The recoil ejection of Cl from the surface of bare p(2×2) buckled-dimer (100) surface of germanium modified by adding 1.6 chlorine atoms per square nanometer (T = 0 K, cell area A = 1.28 nm², E_recoil = 4.011 eV, outward and ⊥ surface, outermost Cl bound to 1 surface Ge, single trajectory) was studied in r²SCAN molecular dynamics, where its maximum attractive force on the departing Cl atom equals 2.19 eV/Å, its upward shift of the chlorine atom where the force is largest equals 0.58 Å, its polar emission angle as the Cl comes clear of the surface equals 15 deg, its in-plane kinetic energy of Cl on leaving the surface equals 0.04 eV, its slab KE as Cl clears the surface equals 0.14 eV and its largest substrate-atom displacement u_max at the instant the emitted Cl gets clear equals 0.39 Å.